Formula & System & Functional & Remark & ΔG⦵ at 25 °C [kJ mol⁻¹] \\
\hline
the aqueous conversion of [NbO(OH)3(H2O)2] (distorted octahedral, singlet) to [NbO(OH)3] (tetrahedral, singlet) & balanced by liquid water & r2SCAN-D4/SMD//B3LYP-D4 with no outer waters & not checked against measurements & 1.2 \\
aqueous conversion of [Ce(C2H6O7P2)(H2O)7]²⁺ (tricapped trigonal prismatic, singlet, ligand bound by 2 phosphoryl O, protonated at alcohol O and phosphoryl O ×2) to [Ce(C2H7O7P2)(OH)(H2O)6]²⁺ (tricapped trigonal prismatic, singlet, ligand bound by 2 phosphoryl O, protonated at alcohol O and phosphoryl O ×3) & balanced by liquid water; ligand, in any protonation state: 1-hydroxyethane-1,1-diphosphonate & PBE0-D3(BJ)/SMD//B3LYP-D4 with no outer waters & not checked against measurements & 13.2 \\
aqueous conversion of [TiO(CH4N2O)(OH)2(H2O)2] (octahedral, singlet, ligand bound by 1 carbonyl O) to [Ti(CH4N2O)(OH)4] (trigonal bipyramidal, singlet, ligand bound by 1 carbonyl O) & balanced by liquid water; ligand, in any protonation state: urea & ωB97M-V/SMD//B3LYP-D4 with 12 explicit outer waters and a learned potential's vibrations & not checked against measurements; unsure by about 10 kJ/mol & 3.0 \\
aqueous conversion of [Mn(C2H4O7P2)(H2O)4]²⁻ (octahedral, sextet, ligand bound by 2 phosphoryl O, protonated at alcohol O) to [Mn(C2H4O7P2)(H2O)3]²⁻ (trigonal bipyramidal, sextet, ligand bound by 2 phosphoryl O, protonated at alcohol O) & balanced by liquid water; ligand, in any protonation state: 1-hydroxyethane-1,1-diphosphonate & ωB97M-V/SMD//B3LYP-D4 with no outer waters & not checked against measurements & 9.7 \\
the aqueous conversion of [Hf(C2H4NO2)2(OH)2(H2O)] (pentagonal bipyramidal, singlet, ligand bound by 2 amine N and 2 carboxyl O) to [Hf(C2H4NO2)(C2H5NO2)(OH)3] (octahedral, singlet, ligand bound by 1 amine N and 2 carboxyl O, protonated at amine N) & balanced by liquid water; ligand, in any protonation state: glycinate & r2SCAN-D4/SMD//B3LYP-D4 with no outer waters & not checked against measurements & -5.3 \\
aqueous conversion of [Y(SO4)(H2O)7]⁺ (square antiprismatic, singlet, ligand bound by 1 sulfuryl O) to [Y(SO4)(H2O)6]⁺ (square antiprismatic, singlet, ligand bound by 2 sulfuryl O) & balanced by liquid water; ligand, in any protonation state: sulfate & r2SCAN-D4/SMD//B3LYP-D4 with no outer waters & not checked against measurements & 1.3 \\
the aqueous conversion of [VO(C3H2O4)(OH)(H2O)2] (distorted octahedral, singlet, ligand bound by 2 carboxyl O) to [VO2(C3H3O4)(H2O)] (trigonal bipyramidal, singlet, ligand bound by 2 carboxyl O, protonated at carboxyl O) & balanced by liquid water; ligand, in any protonation state: malonate & ωB97M-V/SMD//B3LYP-D4 with no outer waters & not checked against measurements & -2.2 \\
the aqueous conversion of [Co(C2H8N2)(H2O)4]³⁺ (octahedral, singlet, ligand bound by 2 amine N) to [Co(C2H9N2)(OH)(H2O)4]³⁺ (octahedral, singlet, ligand bound by 1 amine N, protonated at amine N) & balanced by liquid water; ligand, in any protonation state: ethylenediamine & r2SCAN-D4/SMD//B3LYP-D4 with no outer waters & not checked against measurements & 29.9 \\
the aqueous conversion of [ReO3Cl(OH)(H2O)]⁻ (distorted octahedral, singlet) to [ReO3Cl(OH)]⁻ (trigonal bipyramidal, singlet) & balanced by liquid water & ωB97M-V/SMD//B3LYP-D4 with no outer waters & not checked against measurements & -19.9 \\
the aqueous conversion of [Zn(C6H6O7)(H2O)3] (octahedral, singlet, ligand bound by 1 alcohol OH and 2 carboxyl O, protonated at carboxyl O and coordinated alcohol O) to [Zn(C6H6O7)(H2O)5] (octahedral, singlet, ligand bound by 1 carboxyl O, protonated at alcohol O and carboxyl O) & balanced by liquid water; ligand, in any protonation state: citrate & ωB97M-V/SMD//B3LYP-D4 with 12 explicit outer waters and a learned potential's vibrations & not checked against measurements; unsure by about 10 kJ/mol & 26.0 \\
the aqueous conversion of [Ti(C7H4O3)(OH)2(H2O)2] (distorted octahedral, singlet, ligand bound by 1 carboxyl O and 1 phenolic O) to [Ti(C7H4O3)(OH)2(H2O)] (trigonal bipyramidal, singlet, ligand bound by 1 carboxyl O and 1 phenolic O) & balanced by liquid water; ligand, in any protonation state: salicylate & LC-ωPBE-D3(BJ)/SMD//B3LYP-D4 with no outer waters & not checked against measurements & -3.2 \\
aqueous conversion of [CoF6]³⁻ (octahedral, singlet) to [CoF6]³⁻ (octahedral, quintet) & - & r2SCAN-D4/SMD//B3LYP-D4 with no outer waters & not checked against measurements; a species may have a lower form & -13.9 \\
aqueous conversion of [Ag(NH3)(H2O)3]⁺ (roughly tetrahedral, singlet) to [Ag(NH3)(H2O)2]⁺ (T-shaped, singlet) & water in the balanced reaction taken as liquid & r2SCAN-D4/SMD//B3LYP-D4 with no outer waters & not checked against measurements & -7.3 \\
aqueous conversion of [Cu(C2H3N3)(H2O)5]²⁺ (octahedral, doublet, ligand bound by 1 ring N, protonated at ring N) to [Cu(C2H3N3)(H2O)4]²⁺ (square pyramidal, doublet, ligand bound by 1 ring N, protonated at ring N) & balanced by liquid water; ligand, in any protonation state: 1,2,4-triazole & LC-ωPBE-D3(BJ)/SMD//B3LYP-D4 with no outer waters & not checked against measurements & -0.1 \\
the aqueous conversion of [MoCl3(OH)2(H2O)]⁻ (octahedral, triplet) to [MoOCl3(H2O)]⁻ (square pyramidal, singlet) & balanced by liquid water & PBE0-D3(BJ)/SMD//B3LYP-D4 with no outer waters & not checked against measurements & 22.5 \\
aqueous conversion of [Fe(C6H4N3)(H2O)5]⁺ (octahedral, quintet, ligand bound by 1 ring N) to [Fe(C6H5N3)(OH)(H2O)4]⁺ (octahedral, quintet, ligand bound by 1 ring N, protonated at ring N) & balanced by liquid water; ligand, in any protonation state: benzotriazole & r2SCAN-D4/SMD//B3LYP-D4 with no outer waters & not checked against measurements & 14.4 \\
aqueous conversion of [Ru(C2H7NO)2(H2O)2]³⁺ (octahedral, doublet, ligand bound by 2 alcohol OH and 2 amine N, protonated at coordinated alcohol O ×2) to [Ru(C2H6NO)(C2H8NO)(H2O)3]³⁺ (octahedral, doublet, ligand bound by 1 alcohol O, 1 alcohol OH and 1 amine N, protonated at amine N and coordinated alcohol O) & balanced by liquid water; ligand, in any protonation state: ethanolamine & LC-ωPBE-D3(BJ)/SMD//B3LYP-D4 with no outer waters & not checked against measurements & 20.4 \\
aqueous conversion of [Pb(OH)(H2O)4]⁺ (roughly square pyramidal, singlet) to [Pb(OH)(H2O)3]⁺ (seesaw, singlet) & water in the balanced reaction taken as liquid & ωB97M-V/SMD//B3LYP-D4 with no outer waters & not checked against measurements & -10.1 \\
aqueous conversion of [ScF5(H2O)]²⁻ (octahedral, singlet) to [ScF5]²⁻ (trigonal bipyramidal, singlet) & water in the balanced reaction taken as liquid & LC-ωPBE-D3(BJ)/SMD//B3LYP-D4 with no outer waters & not checked against measurements & -3.0 \\
aqueous conversion of [WO3(C2H4NO2)(OH)]²⁻ (octahedral, singlet, ligand bound by 1 amine N and 1 carboxyl O) to [WO2(C2H4NO2)(OH)3]²⁻ (octahedral, singlet, ligand bound by 1 amine N) & balanced by liquid water; ligand, in any protonation state: glycinate & ωB97M-V/SMD//B3LYP-D4 with 12 explicit outer waters and a learned potential's vibrations & not checked against measurements; unsure by about 10 kJ/mol & 26.0 \\
aqueous conversion of [Zr(C2H3O2)2(OH)2(H2O)] (distorted pentagonal bipyramidal, singlet, ligand bound by 4 carboxyl O) to [Zr(C2H3O2)2(OH)2(H2O)3] (pentagonal bipyramidal, singlet, ligand bound by 2 carboxyl O) & balanced by liquid water; ligand, in any protonation state: acetate & ωB97M-V/SMD//B3LYP-D4 with no outer waters & not checked against measurements & 27.7 \\
aqueous conversion of [Zr(OH)4(H2O)2] (distorted octahedral, singlet) to [Zr(OH)4(H2O)3] (capped octahedral, singlet) & water in the balanced reaction taken as liquid & ωB97M-V/SMD//B3LYP-D4 with no outer waters & not checked against measurements & 27.1 \\
the aqueous conversion of [Si(C3H5O3)(OH)3] (tetrahedral, singlet, ligand bound by 1 alcohol O, protonated at carboxyl O) to [Si(C3H4O3)(OH)2] (tetrahedral, singlet, ligand bound by 1 alcohol O and 1 carboxyl O) & balanced by liquid water; ligand, in any protonation state: L-lactate & ωB97M-V/SMD//B3LYP-D4 with no outer waters & not checked against measurements & 5.6 \\
aqueous conversion of [Zr(SO3)(OH)2(H2O)4] (dodecahedral, singlet, ligand bound by 2 O) to [Zr(SO3)(OH)2(H2O)3] (pentagonal bipyramidal, singlet, ligand bound by 2 O) & balanced by liquid water; ligand, in any protonation state: sulfite & ωB97M-V/SMD//B3LYP-D4 with no outer waters & not checked against measurements & -21.7 \\
the aqueous conversion of [TiOF4]²⁻ (distorted square pyramidal, singlet) to [TiF4(OH)2]²⁻ (octahedral, singlet) & balanced by liquid water & r2SCAN-D4/SMD//B3LYP-D4 with no outer waters & not checked against measurements & 7.2 \\
the aqueous conversion of [Ta(O2)2(OH)(H2O)3] (distorted dodecahedral, singlet, ligand bound by 4 O) to [Ta(HO2)(O2)(OH)2(H2O)] (pentagonal bipyramidal, singlet, ligand bound by 3 O and 1 OH, protonated at coordinated O) & balanced by liquid water; ligand, in any protonation state: peroxide & LC-ωPBE-D3(BJ)/SMD//B3LYP-D4 with no outer waters & not checked against measurements & -2.6 \\
aqueous conversion of [Al(C6H13NO4)(OH)(H2O)4]²⁺ (octahedral, singlet, ligand bound by 1 carboxyl O, protonated at alcohol O ×2 and amine N) to [Al(C6H12NO4)(H2O)3]²⁺ (octahedral, singlet, ligand bound by 1 alcohol OH, 1 amine N and 1 carboxyl O, protonated at alcohol O and coordinated alcohol O) & balanced by liquid water; ligand, in any protonation state: bicinate & r2SCAN-D4/SMD//B3LYP-D4 with no outer waters & not checked against measurements & 7.9 \\
aqueous conversion of [Te(C6H5O7)(OH)4]⁻ (octahedral, singlet, ligand bound by 1 alcohol O and 1 carboxyl O, protonated at carboxyl O) to [TeO(C6H5O7)(OH)2]⁻ (octahedral, singlet, ligand bound by 1 alcohol O and 2 carboxyl O, protonated at carboxyl O) & balanced by liquid water; ligand, in any protonation state: citrate & PBE0-D3(BJ)/SMD//B3LYP-D4 with no outer waters & not checked against measurements & -3.5 \\
the aqueous conversion of [Ce(C10H12N2O8)(H2O)2]⁻ (distorted dodecahedral, doublet, ligand bound by 2 amine N and 4 carboxyl O) to [Ce(C10H12N2O8)]⁻ (octahedral, doublet, ligand bound by 2 amine N and 4 carboxyl O) & balanced by liquid water; ligand, in any protonation state: ethylenediaminetetraacetate & r2SCAN-D4/SMD//B3LYP-D4 with no outer waters & not checked against measurements; Ce's f orbital was held fixed, which can move it by several kJ/mol & 7.7 \\
the aqueous conversion of [Ca(C2H6O7P2)(H2O)5] (capped trigonal prismatic, singlet, ligand bound by 2 phosphoryl O, protonated at alcohol O and phosphoryl O ×2) to [Ca(C2H6O7P2)(H2O)4] (octahedral, singlet, ligand bound by 2 phosphoryl O, protonated at alcohol O and phosphoryl O ×2) & balanced by liquid water; ligand, in any protonation state: 1-hydroxyethane-1,1-diphosphonate & r2SCAN-D4/SMD//B3LYP-D4 with no outer waters & not checked against measurements & 17.8 \\
aqueous conversion of [Ta(H2P2O7)(OH)3(H2O)] (distorted octahedral, singlet, ligand bound by 2 phosphoryl O, protonated at phosphoryl O ×2) to [Ta(H3P2O7)(OH)4(H2O)] (octahedral, singlet, ligand bound by 1 phosphoryl O, protonated at phosphoryl O ×3) & balanced by liquid water; ligand, in any protonation state: pyrophosphate & LC-ωPBE-D3(BJ)/SMD//B3LYP-D4 with no outer waters & not checked against measurements & 29.7 \\
aqueous conversion of [Cu(C2H8N2)(H2O)]⁺ (distorted trigonal planar, singlet, ligand bound by 2 amine N) to [Cu(C2H8N2)(H2O)2]⁺ (T-shaped, singlet, ligand bound by 1 amine N) & balanced by liquid water; ligand, in any protonation state: ethylenediamine & PBE0-D3(BJ)/SMD//B3LYP-D4 with no outer waters & not checked against measurements & 23.3 \\